Calculated properties

With DFT (r2SCAN), we obtain for tetragonal ordered Sr0.5Ca2.5Mg2 (P4/mmm) a lightness (L*) of 82, a CIE 1976 a* coordinate of 2, a CIE b* of 3 and a chroma C* of 4.
With DFT (r2SCAN), we obtain for hexagonal LuNi2Al3 (P6/mmm) a lightness (L*) of 74, a CIE 1976 a* coordinate of -5, a CIE b* of 4 and a chroma C* of 6.
Calculations on monoclinic Ba2Au2Al (C2/m) with DFT (r2SCAN) yield a lightness (L*) of 80, a CIE 1976 a* coordinate of -3, a CIE b* of 8 and a chroma C* of 9.
Calculations on tetragonal Ca3Zn2Ga (P4/mmm) with DFT (r2SCAN) yield a lightness (L*) of 79, a CIE 1976 a* coordinate of 1, a CIE b* of -3 and a chroma C* of 3.